First-principles data

DFT (r2SCAN) run on Zr5GaGe3 (space group P63/mcm) finished: K0 = 128 GPa
r2SCAN+rVV10 run on C15H13F (space group Cc) finished: K0 = 12 GPa